Calculated properties

With DFT-r2SCAN, we obtain for orthorhombic yttrium oxyorthosilicate in Pnma an electric field gradient (EFG) V_zz at silicon nuclei of 4.37 ×10²¹ V/m² and a η_Q(Si) of 0.39.
With DFT-r2SCAN, we obtain for monoclinic Sr2IrO8H8 in P21/c a magnetization M of 0.05 μ_B/atom.
Calculations on cubic BiYbRa2O6 in Fm-3m with DFT-r2SCAN yield a hull distance of 0.0 meV/atom, a cohesive energy per atom of 4.94 eV atom⁻¹, a volumetric mass density of 9.61 g/cc and an energy of formation including the spin-orbit interaction of -2.477 eV atom⁻¹.
Calculations on monoclinic VCoRbCl6 in C2 with r²SCAN+U+rVV10 yield a μ_0M_s of 0.047 T.
With DFT-r2SCAN, we obtain for tetragonal InZnPt6 in P4/mmm an average atomic basin volume of platinum from Bader analysis of 16.9 Å3, an average atomic basin volume of zinc from Bader analysis of 9.8 Å3 and an average atomic basin volume of indium from Bader analysis of 12.6 Å3.
With DFT-r2SCAN, we obtain for tetragonal CsSi2BO6 in I41/acd a dE_g/dP of 51.3 meV/GPa, a calculated band gap volume deformation potential of -4.80 eV, a calculated direct-gap volume deformation potential a_V of -4.80 eV and a bulk modulus B of 93.6 GPa.
With r²SCAN+U, we obtain for orthorhombic PuSrCs2Cl6 in Pmmn a closest Pu–Cl contact distance of 2.83 angstrom, a closest Sr–Cl contact distance of 2.83 angstrom and a closest Cs–Cl contact distance of 3.74 angstrom.
With r²SCAN shifted to the HSE06 gap, we obtain for monoclinic TbPmCs2O4 in P2/m a long-wavelength limit of the optical refractive index n_∞ of 1.92, a high-frequency dielectric constant ε_∞ of 3.68, an index of refraction n for 589 nm light of 1.95, a double refraction at long wavelengths of 0.061, a Δn(589 nm) of 0.063 and an Abbe no. of 35.